DFT results

CaBiO2Br (C2/m) was studied in DFT (r2SCAN), where its hole effective mass (harmonic mean over directions) equals 1.492 m₀.
SrHOBr (No. 186) (at the lattice parameters of SrHOCl) was studied in r2SCAN+D3(BJ), where its hole effective mass (harmonic mean over directions) equals 1.431 m₀.